According to r2SCAN+rVV10, Hf2TaNbWC5 (Cm) (remark: doubtful: it includes the strain energy of another functional's geometry) has an enthalpy of mixing ΔH_mix from the C2/m end members Hf2TaNb2C5 and Hf2TaW2C5 of 0.409 meV per atom.